1. PtAg2Ir3 [P4mm]: LDA ΔEf 0.1 eV/atom
2. In₅PAs₃Sb [Cm, No. 8]: revPBE (remark: doubtful: it includes the strain energy of another functional's geometry) ΔEf -0.2 eV/atom